formula & symmetry & system & method & remark & result \\
\hline
rhombohedral ordered Hg$_{0.8}$Zn$_{0.2}$Te & R-3m & - & r2SCAN+rVV10 & - & density of states within about 0.2 eV of the Fermi level 0.514 states/eV per atom \\
rhombohedral Zr$_{2}$Mn$_{3}$In & R-3m & at 5 GPa & PBEsol & - & density of states within about 0.2 eV of the Fermi level 1.060 states/eV per atom \\
trigonal Ru$_{2}$IrO$_{6}$ & P-3m1 & - & r2SCAN+rVV10 & - & density of states within about 0.2 eV of the Fermi level 0.343 states/eV per atom \\
cubic HfPd$_{7}$ & Fm-3m & at 6 GPa & PBEsol & - & density of states within about 0.2 eV of the Fermi level 0.874 states/eV per atom \\
rhombohedral IrPtGe$_{2}$Si$_{2}$ & R-3m & - & r2SCAN-L & - & density of states within about 0.2 eV of the Fermi level 0.212 states/eV per atom \\
tetragonal CuPtPd$_{4}$Au$_{2}$ & I4/mmm & - & vdW-DF-cx & - & density of states within about 0.2 eV of the Fermi level 0.980 states/eV per atom \\
VMnCo6 & P-6m2 & - & HSE06 & - & density of states within about 0.2 eV of the Fermi level 0.530 states/eV per atom \\
rhombohedral copper monoxide (CuO) & R3m & - & PBEsol & - & density of states within about 0.2 eV of the Fermi level 1.166 states/eV per atom \\
tetragonal NbIrAgAl & P4$_{2}$/mmc & - & OFR2 & - & density of states within about 0.2 eV of the Fermi level 0.544 states/eV per atom \\
La2Pt4InSi3 & P-4m2 & +2% biaxial strain in the (001) plane & TASK & - & density of states within about 0.2 eV of the Fermi level 0.433 states/eV per atom \\
orthorhombic Nb$_{3}$B$_{4}$ & Immm & +1.6% biaxial strain in the (010) plane & MS2 & - & density of states within about 0.2 eV of the Fermi level 0.292 states/eV per atom \\
orthorhombic Zr$_{3}$Ir$_{2}$Cu & Cmmm & -3% uniaxial strain along [001] & r2SCAN & - & density of states within about 0.2 eV of the Fermi level 0.646 states/eV per atom; uniaxial stress, positive in tension -2.868 GPa \\
monoclinic Sn$_{2}$NbTe$_{4}$ & C2/m & - & r2SCAN & - & density of states within about 0.2 eV of the Fermi level 0.525 states/eV per atom \\
BaAu2AlGa & Pmm2 & - & SOGGA11 & - & density of states within about 0.2 eV of the Fermi level 0.586 states/eV per atom \\
tetragonal W$_{3}$Si$_{2}$ & P4/mbm & -1% biaxial strain in the (001) plane & r2SCAN & doubtful & density of states within about 0.2 eV of the Fermi level 0.443 states/eV per atom \\
monoclinic vanadium(IV) oxide (VO$_{2}$) & C2/m & - & PBEsol+SOC & - & density of states within about 0.2 eV of the Fermi level 0.435 states/eV per atom; largest spin moment on one atom 1.334 μB; largest orbital moment on one atom, in size 0.026 μB \\
hexagonal tricobalt nitride (Co$_{3}$N) & P6$_{3}$22 & +0.8% biaxial strain in the (10-10) plane & HSE06 & - & density of states within about 0.2 eV of the Fermi level 0.090 states/eV per atom; spin polarisation near the Fermi level 40.89 %; largest spin moment on one atom 1.484 μB \\
monoclinic CuFe$_{2}$Se$_{4}$ & C2/m & - & HISS & doubtful: it relaxed to a cell whose proportions differ from the given one's by over 8% & density of states within about 0.2 eV of the Fermi level 0.278 states/eV per atom; spin polarisation near the Fermi level 97.79 %; largest spin moment on one atom 3.408 μB \\
orthorhombic WAs & Pnma & +3% biaxial strain in the (001) plane, other dimensions held & HSE06 & - & density of states within about 0.2 eV of the Fermi level 0.301 states/eV per atom; energy relative to the unstrained cell 32.73 meV/atom; mean in-plane stress, positive in tension 9.870 GPa \\
hexagonal VRh$_{3}$ & P6$_{3}$/mmc & on the lattice of VCu3 & BLYP & - & density of states within about 0.2 eV of the Fermi level 0.579 states/eV per atom \\
orthorhombic VWB$_{4}$ & Pmmm & +2% uniaxial strain along [100] & HSE06 & - & density of states within about 0.2 eV of the Fermi level 0.306 states/eV per atom; energy relative to the unstrained cell 6.073 meV/atom; uniaxial stress, positive in tension 11.60 GPa \\
tetragonal TiV$_{5}$W$_{2}$ & I4/mmm & - & PBEsol & - & density of states within about 0.2 eV of the Fermi level 1.510 states/eV per atom; shear modulus (Hill average) 55.21 GPa; Young's modulus (Hill average) 152.5 GPa; elastic constant C11 313.1 GPa; elastic constant C12 165.0 GPa; elastic constant C13 163.3 GPa \\
monoclinic Zr$_{2}$Nb$_{2}$Ge$_{3}$ & C2/m & - & LDA & - & density of states within about 0.2 eV of the Fermi level 0.444 states/eV per atom \\
rhombohedral Mg$_{2}$AuZn$_{3}$ & R-3m & - & OFR2 & - & density of states within about 0.2 eV of the Fermi level 0.267 states/eV per atom \\
tetragonal YbCoIn$_{5}$ & P4/mmm & - & r2SCAN & - & density of states within about 0.2 eV of the Fermi level 0.390 states/eV per atom \\
cubic calcium titanium sulfide (CaTiS$_{3}$) & Pm-3m & - & r2SCAN & - & density of states within about 0.2 eV of the Fermi level 0.215 states/eV per atom \\
hexagonal Ti$_{4}$InPbN$_{2}$ & P-6m2 & -2.4% biaxial strain in the (0001) plane & r2SCAN & - & density of states within about 0.2 eV of the Fermi level 0.623 states/eV per atom; energy relative to the unstrained cell 8.969 meV/atom; mean in-plane stress, positive in tension -2.761 GPa \\
Sc3Ir2Ag3 & P-62m & - & optB86b-vdW & - & density of states within about 0.2 eV of the Fermi level 0.471 states/eV per atom \\
monoclinic CoPtPd$_{2}$Si$_{4}$ & Pm & - & vdW-DF-cx & - & density of states within about 0.2 eV of the Fermi level 0.282 states/eV per atom \\
tetragonal WPt$_{7}$ & I4/mmm & - & LDA & - & density of states within about 0.2 eV of the Fermi level 1.053 states/eV per atom \\
rhombohedral CrMnF$_{6}$ & R-3 & - & PBEsol & - & density of states within about 0.2 eV of the Fermi level 0.591 states/eV per atom; spin polarisation near the Fermi level 57.17 %; largest spin moment on one atom 3.293 μB \\
YSc2Pd3 & P4/mmm & +0.8% biaxial strain in the (001) plane & vdW-DF-C09 & - & density of states within about 0.2 eV of the Fermi level 0.689 states/eV per atom \\